First-principles data

Pt2La7Te2 [Imm2] / r2SCAN / magnetisation: 0.002 T / spin polarisation at Fermi level: 0.0 %
Ba7Nb(BO3)6 [R-3] / r2SCAN / magnetisation: 0.024 T
NpSc3Cs4Se8 [R-3m] / r²SCAN+rVV10 / magnetisation: 0.097 T
GaScY [P-62m] / r2SCAN / magnetisation: 0.19 T / spin polarisation at Fermi level: 57 %
Ga2Cr3TaC2 [P3m1] / r2SCAN / magnetisation: 0.17 T / spin polarisation at Fermi level: -13 %
CeOF [R-3m] / r²SCAN+U / magnetisation: 0.25 T
Sc4Sb3 [I-43d] / r2SCAN / magnetisation: 0.21 T / spin polarisation at Fermi level: 32 %
VCa6O8 [I4/mmm] / r²SCAN+U / magnetisation: 0.056 T
Co4UB [P6/mmm] / r2SCAN / magnetisation: 0.22 T / spin polarisation at Fermi level: -61 %
YSc2ZnC [P4/mmm] / r2SCAN / magnetisation: 0.073 T / spin polarisation at Fermi level: -5 %
In3Co2Ca [Cmcm] / r2SCAN / magnetisation: 0.29 T / spin polarisation at Fermi level: -2 %
InCrB2O6 [R-3] / r²SCAN+U / magnetisation: 0.37 T